We ran HISS on O on N's site with added H near the interface of Si3N4 on the polar faces of Al0.25Ga0.75N (4.1 Å from interface 1 on the Al₀.₂₅Ga₀.₇₅N side, metal-face Al₀.₂₅Ga₀.₇₅N(0001) in contact with Si₃N₄) (remark: one site in one model; the passivant doesn't stay bonded at the defect; its depth differs with its charge; not checked against measurements) and found that its binding energy relative to an isolated H atom (positive if bound) with the Fermi level at the valence band maximum of Al₀.₂₅Ga₀.₇₅N is 3.20 eV and its BE w.r.t. free H atom (positive = bound, midgap E_F in Al₀.₂₅Ga₀.₇₅N) is 0.89 eV.

When the ligand transfer F* + AlCl(CH3)2 → CH3* + AlFCl(CH3), which hands CH3 to the added Zn atom (originally bonded to 5 F) on ZnF₂(110) slab with one more ZnF₂ unit (1.65 nm² supercell) is calculated with ωB97M-V//r²SCAN+rVV10 (remark: r2SCAN+rVV10 missed its lab check on barriers; a higher saddle may lie on the way; a surface atom is also pulled from its site), the activation barrier relative to the adsorbed state is 0.33 eV, the relative energy of the transition state, with the separated reactants as zero is -1.95 eV and the reverse barrier from the adsorbed products is 0.73 eV.

We ran r²SCAN on HSE06 geometries on the complex formed by a H interstitial and a substitutional Ga impurity at the Sn site in rutile tin dioxide (P4₂/mnm) (charge +1, spin 1/2, about C1 symmetry, nucleus: Sn with 6 O at 2.02 to 2.18 Å, 2.18 Å from the atom with the most spin) and found that its atomic spin population (Voronoi partitioning) is -0.007 electrons.

We ran PBEsol on HSE06 geometries on the complex formed by a substitutional Ti impurity at the Hf site and a substitutional N impurity at the O site in ordered Hf₀.₅Zr₀.₅O₂ (Pc) (polar orthorhombic phase, Hf and Zr in alternate (001) planes, charge 0, spin 1/2, on the O site with 2 Hf and 1 Zr at a mean 2.11 Å, about C1 symmetry, nucleus: O with 1 Hf at 2.05 Å, 1 Ti at 2.07 Å and 1 Zr at 2.16 Å, 2.62 Å from the atom with the most spin) (remark: this charge is never the stable one; the sign means little, as η is near 1) and found that its ¹⁷O quadrupole coupling constant is 1.16 MHz.

When the gas-phase protolysis RuCp2 + CH3SH → Ru(CH3S)Cp + CpH is calculated with ωB97X-D3(BJ), the reacting Ru-C bond length in reactant 1 is 2.17 Å, the Mayer bond order (MBO) of the reactive Ru–C bond in the first reactant is 2.44, the Hirshfeld partial charge on the Ru atom of the first reactant is 0.30 e, the H–S bond length (reacting bond, second reactant) is 1.34 Å and the MBO(H–S) for the reacting bond in the second reactant is 0.98.

We ran PBEsol on HSE06 geometries on the complex formed by the Al vacancy and a substitutional Zn impurity at the Al site in corundum (alumina) (charge -2, spin 1, about C1 symmetry, nucleus: Zn with 6 O at 1.93 to 2.20 Å, part of the defect, 3.75 Å from the atom with the most spin) (remark: the isotropic part lacks core polarization) and found that its ⁶⁷Zn Fermi contact parameter a is -9.89 MHz and its Zn-67 anisotropic HFCC A_dip (A∥ = A_iso + 2A_dip) is 3.71 MHz.

We ran r²SCAN ΔSCF on r²SCAN+rVV10 geometries on an N atom (in C12H29N3Ta; bonded to 2 C and Ta, and to Ti of the surface) of the adsorbed product of the step Ta(NtBu)(NEt2)3 → Ta(NtBu)(NEt2)2* + NEt2* on TiN(100) (clean surface) (adsorbed at a surface density of 0.86 × 10¹⁴ per cm²) (remark: not checked against measurements; the product may have lower forms) and found that its initial-state part of the N 1s shift (relative to N bonded to 2 C and Ta in gaseous Ta(NtBu)(NEt2)3, after adding the adsorbate-free surface's work function) is 0.93 eV.

We ran r²SCAN on r²SCAN+rVV10 geometries on a C atom (in CH3; bonded to 3 H, and to Ga of the surface) of reacted GaMe3 (split into C2H6Ga (on As) and CH3 (on Ga)) on In₀.₅Ga₀.₅As(110) (clean surface) (adsorbed at a surface density of 0.69 × 10¹⁴ per cm²) (remark: the alloy is an ordered stand-in; other products may be lower) and found that its ground-state q_Bader(C) is -0.44 e, its Bader atomic charge q(C) in the core-hole final state, hole charge counted is -1.22 e and its ΔN_Bader of the adsorbate (core-hole state minus ground state, overestimates charge transfer) is 0.41.

When an extra Fe atom in amorphous Si3N4 (charge 0, mean over cells) is calculated with HSE06 on r²SCAN geometries (remark: not checked against measurements; a learned potential made the glass; charge or spin leaves the guest in some cells; the guest binds to a flaw of the glass in some cells; an electronic state is unsure; a lower path may be missing), the migration barrier over 10 Å from the lowest-energy site is 3.05 eV.

When the complex formed by a substitutional P impurity at the C site and a substitutional Mg impurity at the Si site in 4H-silicon carbide (on the quasi-cubic site of C and the quasi-cubic site of Si, net spin 3 μB at charge +2 and 2 μB at charge +1) is calculated with r2SCAN (remark: the spin is unsure; one charge would lose its carrier to a band; this method missed its lab check), the double donor level (2+/1+) above E_v is -0.22 eV and the double donor level (2+/1+) below E_c is 2.83 eV.

We ran HSE06 ΔSCF on r²SCAN+rVV10 geometries on a surface Mg atom (bonded to 5 O, and to F of the adsorbate; level with the adsorbate-free surface's top heavy atom; one of 3 alike) beside intact adsorbed hexafluorobutadiene on MgO(100) (clean surface) (adsorbed at a surface density of 0.71 × 10¹⁴ per cm²) (remark: its lab check passed, but had no case like this; its calibration, in a metal, may not carry over; at best metastable, as a reacted form is lower) and found that its E_B(Mg 2p3/2) (adsorbate-free surface E_vac = 0, calibrated to one experimental line) is 54.13 eV.

We ran r²SCAN+rVV10 on the reaction O-H* + BCl3 → O-BCl2* + HCl (first ligand exchange) on (1̄11) surface of monoclinic HfO₂, hydroxylated with 2.3 terminal and 2.3 bridging OH per nm² (cell area 1.31 nm²) (remark: includes a rearrangement of the surface; other bonds change too) and found that its zero-point vibrational energy (ZPVE) correction to the adsorption energy prior to reaction is 0.08 eV.